Calculated properties

| compound | space group | theory | result |
|---|---|---|---|
| La₆AsP₃ | Cm | HSE06 | density of states within about 0.4 eV of the Fermi energy 0.567 states/eV per atom; ΔH_mix relative to La₃P₂ (P3̄m1) and La₃As₂ (P3̄m1) 1.863 meV per atom |
| Sn₂WZrSe₈ | C2/m | HSE06 | density of states within about 0.4 eV of the Fermi energy 0.321 states/eV per atom |
| In₃ZnAl₂Pt₃Ba₃ | Cm | r2SCAN | density of states within about 0.4 eV of the Fermi energy 0.538 states/eV per atom; highest Gamma-point phonon wavenumber of the calculated cell 306.0 cm^-1; ΔH_mix relative to BaPtZnIn (R3m) and BaPtAlIn (R3m) -5.039 meV per atom |
| Nb2ZrTiS4Se4 | C2/m | r2SCAN+D3(BJ) | density of states within about 0.4 eV of the Fermi energy 0.469 states/eV per atom |
| Ni₂Pt₅Co | I4/mmm | PBEsol | density of states within about 0.4 eV of the Fermi energy 1.346 states/eV per atom; spin polarization ratio near the Fermi energy -46.50 %; Voigt–Reuss–Hill shear modulus 109.4 GPa; Hill-averaged Young's modulus 288.1 GPa; highest Gamma-point phonon wavenumber of the calculated cell 243.5 cm^-1; highest spin moment of any atom 2.060 μB |
| InCu₂Rh | Cmmm | r2SCAN | density of states within about 0.4 eV of the Fermi energy 0.272 states/eV per atom |
| Ni₄Cr | I4/m | HSE06 | density of states within about 0.4 eV of the Fermi energy 0.655 states/eV per atom |
| Al₂WMo₃Ti₆ | I4mm | r2SCAN+SOC | density of states within about 0.4 eV of the Fermi energy 0.951 states/eV per atom; ΔH_mix relative to Ti₃Mo₂Al (P4/mmm) and Ti₃W₂Al (P4/mmm) 0.706 meV per atom |
| AlTlBiAsTe4 | P2/m | MGGAC | density of states within about 0.4 eV of the Fermi energy 0.315 states/eV per atom |
| PtPdZnSi₂ | C2 | optB86b-vdW | density of states within about 0.4 eV of the Fermi energy 0.298 states/eV per atom |
| Al₄Mn | Im3̄m | MVS | density of states within about 0.4 eV of the Fermi energy 0.301 states/eV per atom; highest spin moment of any atom 2.032 μB |
| Zn₂Pd₃Mg₃ | Immm | mBEEF | density of states within about 0.4 eV of the Fermi energy 0.244 states/eV per atom |